DFT results

crystal; symmetry; functional; remark; result
Tl3AsS3; R3m; GGA-PBEsol; -; harmonic average of the effective mass of holes over crystal directions 0.369 mₑ
YIn2AlN4; Pmm2; DFT-LDA; doubtful: it includes the strain energy of another functional's geometry; formation energy from the elements -0.8 eV atom⁻¹